DFT results

Mg-doped wurtzite ZnO with Mg on 75% of cation sites, no applied stress, one SQS realization with cell contents Mg₃₆Zn₁₂O₄₈ by r²SCAN+rVV10 (remark: this method missed its lab check) -> optical permittivity perpendicular to c 3.08, optical permittivity along c 3.16
β-SiC, vanadium atom occupying a Si lattice site, defect charge +1, concentration 1e20 cm⁻³, carrier-phonon scattering not included by r²SCAN + T-matrix and Boltzmann transport (remark: this method missed its lab check on dopants that give free carriers; the defect's scattering is probably a little low; may not be converged in the phonon mesh) -> lattice thermal conductivity at 200 K 450 W/(m K), lattice thermal conductivity at 400 K 217 W/(m K), lattice thermal conductivity at 600 K 148 W/(m K)
surface reaction CHCCHCHC* → CHCHC* + CHC* on the N termination of ε-phase TaN(10-11) by rev-vdW-DF2 (remark: not checked against measurements) -> reaction energy (each species adsorbed separately) -0.20 eV
gaseous AlCl(NiPr2), name: chloro(diisopropylamido)aluminium by binary-encounter-Bethe (BEB) theory on Hartree-Fock orbitals with an ωB97M-V threshold (remark: not checked against measurements) -> peak total electron-impact ionization cross section 23.7 Å², electron energy at the peak of the ionization cross section 72 eV
HfZrO4 (Pc), C on O's site, polar orthorhombic phase, Hf and Zr in alternate (001) planes, charge +3, spin 1/2, on the O site with 2 Hf and 2 Zr at a mean 2.19 Å, about C1 symmetry, nucleus: Zr with 6 O at 2.06 to 2.19 Å and 1 C at 2.32 Å, 2.32 Å from the atom with the most spin by r²SCAN on HSE06 geometries (remark: the isotropic part lacks core polarization; in a test radical the isotropic part was over 25% off the all-electron value) -> axial ⁹¹Zr hyperfine coupling b (A∥ = a + 2b) -5.40 MHz
single Mo atom on freestanding 1T-HfSe₂ monolayer with two Se vacancies at nearest sites on opposite faces, adatom binding site, substrate supercell of 46 atoms by HSE06+rVV10 on r²SCAN+rVV10 geometries -> highest filled level relative to the vacuum (on the atom's side) -4.99 eV, lowest empty level relative to the vacuum (on the atom's side) -4.50 eV
reaction Ru(EtCp)2* → Ru(EtCp)* + (EtCp)* on Ru/Si-terminated CsCl-type RuSi(110) by harmonic transition-state theory on RPBE//rev-vdW-DF2 (remark: the saddle is mainly another motion than the bond's breaking; the reactant is unbound in this method, so this means little) -> log10 of the forward rate constant in s⁻¹ (200 °C) -13.0, log10 of the forward rate constant in s⁻¹ (300 °C) -8.4, log10 of the forward rate constant in s⁻¹ (400 °C) -5.2
amorphous SiBCN with 8% H (modelled as Si28B24N54C8H10), reaction Si-N + H2O → Si-OH + H-N of one molecule with one Si-N bond, at one 1.81 Å bond picked for a low product, with the attacked Si bonded to 4 N, and the leaving N to 2 B and 1 Si at angles of 98° and 110° to the bond by PBE0-D3(BJ) on r²SCAN+rVV10 geometries (remark: the same calculation in r2SCAN+rVV10 missed its lab check on reaction energies; the glass is a bond-switching model; this glass's gap and easiest reactions may be those of defects; the molecule splits at another bond first) -> reaction energy (from the free gas and the empty glass, negative if favourable) -3.14 eV
breaking of the Si-N bond by F⁻(aq) in silicon nitride modeled as the cluster Si(OH)₃-NH₂, with 3 extra explicit water molecules and 1 M etchant, via an associative route other than the lowest route identified by DLPNO-CCSD(T)/CBS//B3LYP-D4 plus ωB97M-V/SMD solvation (remark: this method missed its lab check; ωB97M-V's Si-N barriers are far below those from measured etch rates) -> Gibbs energy barrier at 25 °C (largest rise from the reactants or any minimum reached first) 67.7 kJ/mol
InGaZnO₄ quenched into the amorphous state at 270 K ps⁻¹, 13 non-hydroxyl O atoms (those within 4 Å of the defect) at interstitial H (charge +1; as a hydroxyl; nearest metals Ga at 2.5 Å, In at 2.7 Å, Zn at 3.0 Å, In at 3.2 Å and Ga at 3.6 Å) by r2SCAN meta-GGA (remark: not checked against measurements; a learned potential made the glass; without the cell's charged background, about 0.2 eV higher per unit of positive charge) -> mean initial-state O 1s binding-energy shift (relative to the same atoms without the defect) 0.09 eV
alpha-GaN, point defect Arᵢ, atoms exchanged with reservoirs of the pure elements by r²SCAN with HSE06 band edges (remark: a lower state may be missing; not checked against measurements) -> formation energy with Fermi level in mid gap 9.91 eV, most stable charge with Fermi level in mid gap 0.00 e
beta-Si3N4 (P63/m), interstitial Pt, net spin 0 μB at charge +2 and 1 μB at charge +1 by HSE06 hybrid DFT (remark: the spin is unsure; a lower electronic state was found; such barriers missed their lab check, and real ones can be far lower) -> classical capture barrier from the configuration-coordinate curves (hole capture at charge +1) 0.00 eV, Marcus capture barrier (hole capture at charge +1) 0.00 eV
amorphous In-Ga-Zn-O (In:Ga:Zn = 2:1:3), O atom (bonded to 2 In and 2 Zn; 3.65 Å from the defect) at an O vacancy (charge +2; the missing O was bonded to 1 In, 1 Ga and 2 Zn; nearest metals Zn at 2.1 Å, Zn at 2.1 Å, In at 2.4 Å, Ga at 2.6 Å and In at 3.0 Å) by r2SCAN meta-GGA (remark: not checked against measurements; a learned potential made the glass; without the cell's charged background, about 0.2 eV higher per unit of positive charge; with the core hole its sign may differ) -> initial-state O 1s binding-energy shift (relative to its element's mean in the defect-free film) -0.25 eV, initial-state O 1s binding-energy shift (relative to the same atom without the defect) -0.19 eV
HfO₂(-111) (monoclinic, hydroxylated, 2.3 terminal OH nm⁻² + 2.3 bridging OH nm⁻²), C atom (bonded to 3 H and O) of intact adsorbed Hf(MeCp)2Me(OMe), adsorbate coverage of 0.76 per nm² by r²SCAN+rVV10 -> shortest bond length C-H 1.09 Å, longest bond length C-H 1.10 Å, bond length C-O 1.42 Å, height above the adsorbate-free surface's top heavy atom 1.0 Å
aqueous ligand substitution [Zr(OH)₄(H₂O)₂] + NH₃ → [Zr(NH₃)(OH)₄(H₂O)] + H₂O by ωB97M-V/SMD//B3LYP-D4 with 12 explicit outer waters (remark: not checked against measurements, and ωB97M-V/SMD's mean absolute error on binding constants is 1.8 log units) -> log10 of the equilibrium constant at 25 °C 2.1, standard Gibbs energy of reaction at 25 °C -11.7 kJ/mol
amorphous Al₂O₃ film surface with an areal OH density of 7.2/nm², reaction O-H* + MoO2Cl2 → O-MoO2Cl* + HCl at a full inhibitor layer of isopropanol (bound by iPrOH + OH* → C3H7O* + H2O; 3.6 per nm²), slab cell with a surface area of 1.11 nm² by r²SCAN+rVV10 (remark: one patch of a glass that a learned potential made; the slab has a lower form) -> reacting H-Cl distance at the transition state 1.51 Å, reacting Mo-O distance at the transition state 2.32 Å, reacting O-H distance at the transition state 1.24 Å, reacting Mo-Cl distance at the transition state 3.06 Å
gaseous SiCl(OEt), name: chloro(ethoxo)silicon by PBE0-D3(BJ)//ωB97X-D3(BJ) (remark: not checked against measurements) -> vertical ionization energy 9.51 eV, adiabatic ionization energy 8.83 eV, adiabatic electron affinity 0.55 eV, anion vertical detachment energy 1.01 eV
Al-doped polar orthorhombic Hf₀.₅Zr₀.₅O₂ (Pca2₁) with Al on 6.25% of cation sites and charge-compensating vacancies on 1.56% of O sites, (111) film with εxx = εyy = -1% in the film plane, one Hf₁₅Zr₁₅Al₂O₆₃ SQS supercell, homogeneous reversal via space group Pbcm, O atoms traversing the cation planes by r2SCAN meta-GGA (remark: the same calculation in r2SCAN+rVV10 missed its lab check; real films switch at far lower fields) -> intrinsic coercive field from the path's steepest slope (forward) 18.3 MV/cm, intrinsic coercive field from the path's steepest slope (backward) 15.5 MV/cm
cyclo[CCCH2CH2CCCH2CH] adsorbed on Ir(111) by rev-vdW-DF2 -> shortest bond from adsorbate C to surface Ir 2.00 Å, longest C-C bond length within the adsorbate 1.56 Å
product complex for MoO₂Br₂ + Si(OSiH₃)₃ → MoO₂Br + SiBr(OSiH₃)₃ in the gas phase, doublet; second reactant: a molecular model of an E′ centre, which is a threefold Si with an unpaired electron; surface modeled: silica by ωB97X-D3(BJ) -> entropy at 298 K and 1 bar relative to the separated reactants -224.9 J/(mol K), Mo-O distance (additional bond between the two reactants) 2.33 Å, Mo-O Mayer bond order (additional bond between the two reactants) 0.17, total Hirshfeld charge on the first reactant's atoms -0.21 e, net spin population on the first reactant's atoms 0.94
the gas-phase ligand exchange MoOF4 + SiH(CH3)3 → MoH(O)F3 + SiF(CH3)3 by ωB97X-D3(BJ) -> reaction entropy at 298 K and 1 bar 16.1 J/(mol K), zero-point contribution to the reaction enthalpy -0.7 kJ/mol
gas-phase RuFCl₃ fragmenting into RuCl₃ and atomic fluorine by B2GP-PLYP-D3(BJ)//ωB97X-D3(BJ) (remark: not checked against measurements; a ground state's spin is unsure) -> bond dissociation energy at 0 K 3.29 eV
aqueous conversion of [Si(C4H3O6)(OH)3]²⁻ (trigonal bipyramidal, singlet, ligand bound by 1 alcohol O and 1 carboxyl O, protonated at alcohol O) to [Si(C4H3O6)(OH)3]²⁻ (tetrahedral, singlet, ligand bound by 1 alcohol O, protonated at alcohol O), ligand, in any protonation state: L-tartrate by PBE0-D3(BJ)/SMD//B3LYP-D4 with no outer waters (remark: not checked against measurements) -> standard Gibbs energy change at 25 °C 8.1 kJ/mol
amorphous In-Ga-Zn-O (In:Ga:Zn = 1:2:1), Ga atom (bonded to 4 O at 1.79 to 1.90 Å) (the higher in coupling of 2 such), sample 1, generated by quenching, no defect introduced by LAK on r²SCAN geometries (remark: such values missed their lab check; a learned potential made the glass; the sign means little, as η is near 1) -> quadrupole coupling C_Q of ⁷¹Ga 30.7 MHz